* bare anatase TiO2(101), surface O atom (bonded to 2 Ti, and to Si of the adsorbate; 0.3 Å above the adsorbate-free surface's top heavy atom) beside reacted SiCl4 (split into Cl3Si (on O and Ti) and Cl (on Ti)), coverage 0.86 per nm²: HSE06 ΔSCF on r²SCAN+rVV10 geometries (remark: its lab check passed, but had no case like this; other products may be lower) O 1s binding energy (referenced to the vacuum level of the adsorbate-free surface, calibrated to one measured line) 536.95 eV, ΔEB(O 1s) relative to the substrate line 1.30 eV
* CH3F adsorbate on Ni2Al3(10-11), Al-terminated: optB88-vdW//rev-vdW-DF2 (remark: the same calculation in rev-vdW-DF2 missed its lab check) E_ads (negative if bound) -0.40 eV, ΔEf (vs. CH4(g), HF(g), H2(g)) 0.67 eV
* quartz (silicon dioxide) (space group P3_221, No. 154), S_{O}-Sn_{Si}, total spin moment of 1 μB in the +3 charge state and 0 μB in the +2 charge state, with a metastable structure in the +2 charge state: DD-r²SCAN (remark: it has rearranged away from the named sites; one charge is never the lowest (negative U); an unsure charge correction; such barriers missed their lab check, and real ones can be far lower) classical hole capture barrier at charge +2 from the configuration coordinate diagram 0.47 eV, hole capture barrier from Marcus theory (initial charge state +2) 0.43 eV
* ruthenium (0001) bearing a complete H adlayer in the fcc positions, O atom (in C8H21HfO4; bonded to H, C and Hf) of reacted Hf(OEt)4 (turned into C8H21HfO4 (with H from the slab, on Ru)), adsorbate coverage of 0.63 per nm²: r²SCAN ΔSCF on r²SCAN+rVV10 geometries (remark: not checked against measurements; other products may be lower) core-level O 1s binding-energy shift (relative to O bonded to C and Hf in gaseous Hf(OEt)4, a mean over 4 such atoms, after adding the adsorbate-free surface's work function) 1.59 eV, initial-state part of the O 1s shift (relative to O bonded to C and Hf in gaseous Hf(OEt)4, a mean over 4 such atoms, after adding the adsorbate-free surface's work function) 2.74 eV, final-state (screening) part of the O 1s shift (relative to O bonded to C and Hf in gaseous Hf(OEt)4, a mean over 4 such atoms, after adding the adsorbate-free surface's work function) -1.15 eV
* amorphous InGaZnO4 (cooled at 270 K/ps), O atom (neighbours Ga at 1.88 Å (which has 4 O), Ga at 1.92 Å (4 O), In at 2.23 Å (4 O); 2.97 Å from the defect) at an O vacancy holding one H (charge 0; as H on metal; the missing O was bonded to 1 In and 2 Ga; nearest metals Ga at 1.7 Å, Ga at 1.7 Å, Zn at 2.9 Å, In at 3.4 Å and Zn at 3.5 Å): LAK on r²SCAN geometries (remark: a learned potential made the glass; this form is never the stable one in HSE06) s-orbital spin population in the atom's PAW sphere 0.006 electrons, α minus β p-electron population in the atom's PAW sphere 0.056 electrons
* Ru at the Σ17(410)[001] STGB in fcc Cu, 1 solute atom per 0.79 nm²: GGA-PBEsol (remark: only its sign in r2SCAN was checked against measurements) Rice-Wang ΔW_sep per solute, most favorable free-surface site on either side of the fracture (< 0 embrittling) 0.18 eV
* bare TiSi2 (001) substrate (C54 phase), Cl atom (bonded to Ti of the surface; Cl-surface Ti 2.26 Å; one of 2 alike) of reacted GeCl4 (split into Ge (on Si) and 4 × Cl (on Ti)), adsorbate coverage of 0.64 per nm²: RPBE ΔSCF on r²SCAN+rVV10 geometries (remark: its lab check passed, but had no case like this; the thin slab distorts; the surface is metastable, as it has a lower form; other products may be lower) Cl 2p3/2 binding energy (referenced to the Fermi level, calibrated to one measured line) 197.96 eV
* single Co adatom on clean InAs(110): r²SCAN+rVV10 (remark: this method missed its lab check on metal adatoms; one such structure, met by chance) adsorption energy of the atom from vacuum, after it has incorporated into or reconstructed the surface -3.214 eV